We ran r²SCAN+rVV10 on a free-standing (001) film of 6 cation layers cut from antipolar orthorhombic (Pbca) ZrO2 (indexed on a 10.1 × 5.3 × 5.1 Å cell, bare, doped with 1 Si for Zr per 53 Å² cell, dopants in the outermost cation layer) (remark: not checked against measurements) and found that its dissolution energy of SiO2 (α-cristobalite) with formation of monoclinic ZrO2 is -0.251 eV per Si and its doping-induced change in the vacuum level difference (dopant-side surface minus opposite surface) is 0.29 eV.

When a free-standing (-111) slab of monoclinic (P21/c) HfO2 with 6 cation layers (with 2 H2O taken up on each face, doped with 1 Si for Hf per 44 Å² cell, dopants in the second cation layer) is calculated with PBEsol on r²SCAN+rVV10 geometries (remark: not checked against measurements), the dissolution energy of SiO2 (α-cristobalite) with formation of monoclinic HfO2 is 1.779 eV per Si.